First-principles data

SrPdNiAl<sub>5</sub>(100) (Imm2), 10.1 Å thick film; DFT-r2SCAN; work function Φ: 3.99 eV
Ti5Ge3 (P-31m), Ga substituting for Ge, 1 in 18; DFT-HSE06; ΔE<sub>sub</sub>: 0.73 eV
Co<sub>2</sub>AgAl (P3m1); DFT-HSE06 (remark: doubtful: it includes the strain energy of another functional's geometry); heat of formation: -0.04 eV/atom
NaAgF<sub>2</sub>(100) (C2/m), 13.6 Å thick film; DFT (LDA) (remark: doubtful: it includes the strain energy of another functional's geometry); surface formation energy: 0.31 J/m^2
Au<sub>5</sub>Ag, (10-10)-oriented film, approximately 9 Å in thickness, {11-20}-oriented in the parent hexagonal frame, copper in place of the outermost gold; DFT-r2SCAN (remark: doubtful); mean density of states in a window of roughly ±0.2 eV centred on E<sub>F</sub>: 0.236 states/eV per atom
MgYCuP<sub>2</sub>(11-20) (P3m1), 12.0 Å thick film; PET-OMat-S (machine-learned potential); surface formation energy: 0.99 J/m^2
BaGa<sub>3</sub>Si (I4mm); DFT-HSE06; mean density of states in a window of roughly ±0.4 eV centred on E<sub>F</sub>: 0.206 states/eV per atom
TiIrGe(11-20) (P-6m2), 8.5 Å thick film; DFT-r2SCAN; work function Φ: 4.57 eV
Au<sub>6</sub>AgIn<sub>3</sub> (P2<sub>1</sub>/m), neutral Ag-on-In antisite defect (Ag<sub>In</sub>) (next to 7 Au and 1 In), supercell of 40 atoms; DFT-HSE06; mean density of states in a window of roughly ±0.4 eV centred on E<sub>F</sub>: 0.267 states/eV per atom
HfNH (F-43m); DFT-PBEsol; calculated maximum bandgap in the neighbourhood of the Fermi energy: 1.923 eV; calculated energy of the lowest unoccupied state relative to the highest occupied state: 1.923 eV
MgLa<sub>2</sub>Pd<sub>2</sub> (P4/mbm), neutral interstitial O (O<sub>i</sub>), supercell of 30 atoms; DFT-HSE06; mean density of states in a window of roughly ±0.4 eV centred on E<sub>F</sub>: 0.558 states/eV per atom
U2Co2Al (P4/mbm), Mn substituting for Co, 1 in 12; GAM; mean density of states in a window of roughly ±0.4 eV centred on E<sub>F</sub>: 2.396 states/eV per atom